Calculated properties

Al₂La₂Se (C2/m, monoclinic) by PBEsol+D3(BJ) → density of states N(E) averaged over approximately EF ± 0.4 eV 0.439 states/eV per atom
GaGeMn (P4/nmm, tetragonal), uniaxial [100] strain of -2.4%, laterally clamped by r2SCAN meta-GGA → lowest zone-center optical phonon frequency (negative if imaginary) 90.01 cm⁻¹
ordered SrS₀.₂₅Se₀.₇₅ (P4/mmm, tetragonal) by DFT-LDA → θD from the mean sound velocity 289.5 K
Cu3Ni (Fm-3m), on the lattice of Cu3Al by GGA-PBEsol → magnetization M 0.00 μ_B/atom
β-copper mercury iodide (I-42m, tetragonal) by PET-MAD-S 1.6 (machine-learned potential) → lowest zone-center optical phonon frequency (negative if imaginary) 39.37 cm⁻¹
gallium(III) oxide (Pnma, orthorhombic) by r2SCAN meta-GGA (remark: doubtful: the cells may differ in a second way, such as a distortion that only some of them made, so their differences needn't come from the stated change) → low-frequency dielectric constant 8.1; vs experiment: Ga2O3 (β, monoclinic, C2/m): static permittivity = 10
ordered Ga₀.₅Al₀.₅BN₂ (R3m, rhombohedral), under an applied pressure of 10 GPa by MACE-MPA-0 (machine-learned potential) → mean atomic volume 8.1 Å^3/atom
ScCdNi4 (F-43m), -2% uniaxial strain along [001] by GGA-PBEsol → theoretical energy gap 0.00 eV
TiNbRu2 (P4/mmm) by OFR2 → mean atomic volume 14.9 Å^3/atom
Fe₂GaV (Fm-3m, cubic) by PET-MAD-S 1.6 (machine-learned potential) → mean atomic volume 11.4 Å^3/atom
BeCd₃Se₄ (P-43m, cubic) by HSE06 hybrid DFT → lattice parameter a 5.885 Å, density ρ 5.394 g cm⁻³, average nearest-neighbor distance ⟨dNN⟩ 2.418 Å, mean nearest-neighbor distance dNN(Se) 2.279 Å
CdCuSi (F-43m, cubic) by GGA-PBEsol → density of states N(E) averaged over approximately EF ± 0.2 eV 0.327 states/eV per atom, avg. Fermi velocity vF 10.32 10⁵ m/s, polycrystalline shear modulus in the Voigt-Reuss-Hill approximation 25.14 GPa, Hill-averaged Young's modulus 69.03 GPa, C11 121.5 GPa, C12 75.13 GPa
ordered AlP₀.₅Sb₀.₅ (P3m1, trigonal), -1.5% [11-20] uniaxial strain by r2SCAN meta-GGA (remark: without LO-TO splitting) → highest phonon wavenumber at q = 0 (without LO–TO splitting) 420 cm⁻¹
HfO₄V (I4₁md, tetragonal) by OFR2 (remark: doubtful: it includes the strain energy of another functional's geometry) → heat of formation -3.02 eV per atom
wurtzite indium nitride (P6₃mc, hexagonal) by HSE06 hybrid DFT → theoretical energy gap 0.70 eV; vs experiment: band gap = 0.7 eV (300 K, direct)
Pb₂S₂SnTe (P-3m1, trigonal) by r2SCAN meta-GGA (remark: doubtful) → directional harmonic mean hole mass ⟨1/mh*⟩⁻¹ 0.107 m_e
Cu₂S₂Se₂SnZn (P-42₁m, tetragonal), 2:2 superlattice by GGA-PBEsol → heat of formation -0.42 eV per atom
aluminium monoxide (Immm, orthorhombic) by r2SCAN+D3(BJ)-ATM → mean atomic volume 12.4 Å^3/atom
C₂MgO₆Pb (R-3, rhombohedral) by BLYP → mean atomic volume 12.6 Å^3/atom
CoRu₇ (Fm-3m, cubic) by r2SCAN meta-GGA → bulk modulus K 325 GPa
NbPt₆Sn (P4/mmm, tetragonal) by r2SCAN meta-GGA → phonon-limited basal-plane resistivity at 300 K 73.21 μΩ·cm, ρph(300 K) along c 60.07 μΩ·cm, electron-phonon coupling parameter 0.540, electronic mean free path at T = 300 K 3.313 nm
SeZr₂ (P-3m1, trigonal) by SCAN → density of states N(E) averaged over approximately EF ± 0.2 eV 0.329 states/eV per atom, avg. Fermi velocity vF 3.049 10⁵ m/s
P₂TaV (P-3m1, trigonal) by HSE06 hybrid DFT → lowest zone-center optical phonon frequency (negative if imaginary) 205.9 cm⁻¹
AsCuS (P-3m1, trigonal), (10-10) in-plane biaxial strain of -2.4%, no out-of-plane cell relaxation by GGA-PBEsol → lowest zone-center optical phonon frequency (negative if imaginary) 46.97 cm⁻¹
ordered TaSi₁.₅Ge₀.₅C₂ (I-4m2, tetragonal), (110) plane strained biaxially by -1.5% by MS-PBEl → density of states N(E) averaged over approximately EF ± 0.2 eV 0.516 states/eV per atom, strain energy 4.494 meV atom⁻¹, average of the two in-plane principal stresses (tension taken as positive) -3.388 GPa
CdS₂Sn (P4/mmm, tetragonal) by DFT-LDA → density of states N(E) averaged over approximately EF ± 0.4 eV 0.182 states/eV per atom
Al₈YZr₃ (R3m, rhombohedral) by MACE-MPA-0 (machine-learned potential) (remark: without LO-TO splitting) → highest phonon wavenumber at q = 0 (without LO–TO splitting) 405 cm⁻¹
Au₃RbSi (R3m, rhombohedral), (11-20) plane strained biaxially by +1.5% by optB88-vdW → strain energy 2.638 meV atom⁻¹, average of the two in-plane principal stresses (tension taken as positive) 1.151 GPa
strontium zinc oxide (R-3m, rhombohedral) by PET-OMat-S (machine-learned potential) (remark: without LO-TO splitting) → highest phonon wavenumber at q = 0 (without LO–TO splitting) 455 cm⁻¹
MoRuTi₂ (Fm-3m, cubic) by v2-sregTM → density of states N(E) averaged over approximately EF ± 0.2 eV 0.984 states/eV per atom, avg. Fermi velocity vF 4.652 10⁵ m/s
Pt₂ScZn (I4/mmm, tetragonal), uniaxial [100] strain of -2.25%, laterally clamped by r2SCAN+SOC → density of states N(E) averaged over approximately EF ± 0.2 eV 0.293 states/eV per atom, avg. Fermi velocity vF 7.212 10⁵ m/s, strain energy 6.204 meV atom⁻¹, longitudinal stress in uniaxial tension (+) or compression (−) -5.675 GPa
AlAs₃Ga₂ (Cmc2₁, orthorhombic) by GGA-PBEsol → mean atomic volume 22.7 Å^3/atom